Formula, Space group, Case, Theory, Remark, Result
Cd4S2SeTe, Pmm2, under 1.5 GPa, LDA, -, density of states within about 0.2 eV of the Fermi energy 0.168 states/eV per atom
thulium copper arsenide TmCuAs2, P4/nmm, -, PBE, not the ground state, density of states within about 0.2 eV of the Fermi energy 1.874 states/eV per atom; spin polarization near the Fermi level -78.90 %; maximum spin magnetic moment on a single atom 1.446 Bohr magnetons
HfTiGe2, Pmma, +1.2% biaxial strain in the (001) plane, PBEsol, -, density of states within about 0.2 eV of the Fermi energy 0.500 states/eV per atom; E_strained − E_unstrained 3.622 meV per atom; average of the two in-plane principal stresses (tension taken as positive) 2.689 GPa
hafnium zirconium vanadium nitride HfZr2VN4, P4mm, -, WC, -, density of states within about 0.2 eV of the Fermi energy 0.513 states/eV per atom; spin polarization near the Fermi level 31.93 %; maximum spin magnetic moment on a single atom 1.381 Bohr magnetons
tungsten molybdenum nitride WMoN2, P6_3/mmc, under uniaxial strain of -1.5% in the [0001] direction, r2SCAN, -, density of states within about 0.2 eV of the Fermi energy 0.326 states/eV per atom
ZrNbN2, P-6m2, -, PBE, -, density of states within about 0.2 eV of the Fermi energy 0.488 states/eV per atom; avg. Fermi velocity v_F 5.289 10⁵ m/s
hafnium titanium carbide HfTiC2, R-3m, -, PBE, -, density of states within about 0.2 eV of the Fermi energy 0.147 states/eV per atom
SbZn3, Pm-3m, at the lattice parameters of TiZn3, LDA, -, density of states within about 0.2 eV of the Fermi energy 0.289 states/eV per atom